| Formula | Symmetry | Theory | Bulk modulus [GPa] |
|---|---|---|---|
| V6RhNi | Pm-3 | PET-OMat-S (machine-learned potential) | 195 |
| Cs2K2ZnBi2 | R-3m | DFT-PBEsol | 11 |
| ScRuNiAl | F-43m | DFT (r2SCAN) | 164 |
| Sn5Ge4Si3 | Cm | PET-OMat-S (machine-learned potential) | 49 |
| Ir2PdGa3 | P4/mmm | PET-OMat-S (machine-learned potential) | 177 |
| ordered PbS0.2Se0.8 | C2/m | DFT-PBEsol | 55 |
| CsRbLi3Br5 | Cm | DFT-PBEsol | 16 |
| TiAgB | Cmcm | PET-OMAD-S (machine-learned potential) | 158 |